- ScSb2 [I4/mcm]: PBEsol mean atomic volume 23.9 Å^3/atom
- tetragonal ZrO2, +2% biaxial strain in the (100) plane, other dimensions held: evGW0@PBEsol calculated lowest direct bandgap 6.013 eV [experiment: ZrO2 (tetragonal, P42/nmc): smallest direct gap = 5.87 eV (film, nanostructure, 5 nm layers in Al2O3 nanolaminate, Al2O3 absorption subtracted, optical transmission and reflection)]